[r2SCAN] Li2CuTaS4 (No. 31): Ta–S nearest-neighbor distance = 2.28 angstrom, Cu–S nearest-neighbor distance = 2.30 angstrom, Li–S nearest-neighbor distance = 2.44 angstrom
[r2SCAN] SrAg2In2 (No. 139): real permittivity ε′ at 633 nm = -16, imaginary part of the dielectric function at 633 nm = 8.9
[r2SCAN] LaOsN3 (P21/c): EFG Vzz (La) = 13.9 ×10²¹ V/m², ηQ(La) = 0.13, magnitude of the La quadrupole coupling constant = 69.3 MHz, highest-frequency La NQR line = 14.8 MHz
[r2SCAN] CaRh2Cu4 (No. 139): density of states at the Fermi energy = 0.52 per eV per atom
[r2SCAN] NbCrB2 (No. 38): mean Bader effective charge QB of Nb = 1.23 e, mean Bader effective charge QB of Cr = 0.68 e, mean Bader effective charge QB of B = -0.96 e
[r2SCAN+U] SmBiNi2O6 (R3): ab-plane hole mass = 6.5 m0, mh* along c = 5.2 m0
[r2SCAN] barium magnesium carbonate (No. 148): energy offset between the first and second valence bands = 0.13 eV
[r2SCAN] NaSr2CmTi4O12 (No. 111): electron effective mass in the ab plane = 1.2 m0, c-axis electron effective mass = 0.52 m0
[r2SCAN] BiSnF5 (Cm): elastic modulus c11 = 58.7 GPa, elastic modulus c12 = 17.7 GPa, elastic modulus c13 = 5.8 GPa, elastic modulus c22 = 72.8 GPa, elastic modulus c23 = 10.3 GPa, elastic modulus c33 = 52.5 GPa
[r2SCAN] LaZrNbN3 (No. 11): elastic modulus c44 = 133 GPa, elastic modulus c55 = 88.3 GPa, elastic modulus c66 = 110 GPa, elastic modulus c15 = 12.5 GPa, elastic modulus c25 = -15.9 GPa, elastic modulus c35 = 4.7 GPa
[r2SCAN] TiVCP (No. 164): per-atom electron population of the occupied Ti(3d) states = 2.9, occupied Ti 3d band center relative to the Fermi level = -2.98 eV, per-atom electron population of the occupied V(3d) states = 3.9, occupied V 3d band center relative to the Fermi level = -3.09 eV, per-atom electron population of the occupied C(2p) states = 3.4, occupied C 2p band center relative to the Fermi level = -4.03 eV
[r2SCAN] P4ON6 (Pnnm): bulk modulus B = 165 GPa
[r2SCAN] V6AuSn (No. 200): spectral reflectance R(λ) at 450 nm = 56 %, spectral reflectance R(λ) at 550 nm = 58 %, spectral reflectance R(λ) at 633 nm = 56 %, spectral reflectance R(λ) at 650 nm = 56 %
[r2SCAN] Tl2PdPt3S6 (P-3m1): mean Bader effective charge QB of Tl = 0.64 e, mean Bader effective charge QB of Pd = 0.57 e, mean Bader effective charge QB of Pt = 0.20 e, mean Bader effective charge QB of S = -0.41 e
[r2SCAN] SrLaCuSbO6 (No. 7): VB1–VB2 splitting in the spin channel of the VBM = 0.03 eV
[r2SCAN] Sc2Mg2Ag (I4/mmm): small-sphere absorption in water over the 400–700 nm range = 24 μm²/μm³, small-sphere absorption in water over the 700–1350 nm range = 5.4 μm²/μm³
[r2SCAN] Cu8AlSi2 (No. 71): color coordinate L* = 80, color coordinate a* = 4, color parameter b* = 5, metric chroma C*ab = 7
[r2SCAN] Ta3W4 (No. 139): interband ε2 at 3 eV = 19, interband ε2 at 5 eV = 18
[r2SCAN+rVV10] In2BrCl (No. 38): in-plane electron mass = 0.22 m0, electron effective mass for density of states calculations = 0.43 m0, effective density of states at the conduction band edge at room temperature = 7e+18 cm^-3, energy separation to the next conduction band = 1.33 eV, hole effective mass mh* = 0.33 m0, hole mass mh along the layers = 0.24 m0
[r2SCAN] Li2CuUS4 (No. 10): volume per atom = 18.5 Å^3/atom
[r2SCAN] CeNi4Al (No. 65): Ni–Al nearest-neighbor distance = 2.42 angstrom, dNN(Ni–Ni) = 2.47 angstrom, Ce–Ni nearest-neighbor distance = 2.72 angstrom
[r2SCAN] Ag3InGa9 (C2/m): interband ε2 at 3 eV = 7.9, interband ε2 at 5 eV = 2.3
[r2SCAN] Hf2ZnGa (No. 123): small-sphere absorption in water over the 400–700 nm range = 15 μm²/μm³, small-sphere absorption in water over the 700–1350 nm range = 5.8 μm²/μm³
[r2SCAN] ScZnAl (No. 194): ⟨V_Bader⟩(Sc) = 12.1 Å³, ⟨V_Bader⟩(Zn) = 24.1 Å³, ⟨V_Bader⟩(Al) = 16.7 Å³
[r2SCAN] CaScCu2Si2 (No. 164): maximum ρλ over the transport axes = 22.1 ×10⁻¹⁶ Ω m²
[r2SCAN] La2IrZn3 (Cm): ⟨V_Bader⟩(La) = 22.5 Å³, ⟨V_Bader⟩(Ir) = 26.9 Å³, ⟨V_Bader⟩(Zn) = 19.0 Å³
[r2SCAN] CaHfIr2Al (No. 119): ⟨V_Bader⟩(Ca) = 13.7 Å³, ⟨V_Bader⟩(Hf) = 14.5 Å³, ⟨V_Bader⟩(Ir) = 32.0 Å³, ⟨V_Bader⟩(Al) = 7.7 Å³
[r2SCAN] CrCo3Ni2 (No. 12): mean Bader effective charge QB of Cr = 0.78 e, mean Bader effective charge QB of Co = -0.06 e, mean Bader effective charge QB of Ni = -0.29 e
[r2SCAN] CuCo4InSe8 (No. 216): per-atom electron population of the occupied In(5p) states = 1.6, per-atom electron population of the occupied Se(4p) states = 4.5, centre of gravity of the occupied Se 4p states with respect to the top of the valence band = -3.67 eV
[r2SCAN+rVV10] CsKIn2Cl4 (No. 10): ⟨V_Bader⟩(Cs) = 37.2 Å³, ⟨V_Bader⟩(K) = 22.6 Å³, ⟨V_Bader⟩(In) = 32.3 Å³, ⟨V_Bader⟩(Cl) = 36.5 Å³
[r2SCAN] Mn5Co3 (No. 65): elastic modulus c44 = 133 GPa, elastic modulus c55 = 72.9 GPa, elastic modulus c66 = 133 GPa
[r2SCAN+rVV10] CsCuZrBr6 (No. 5): energy offset between the first and second valence bands = 0.05 eV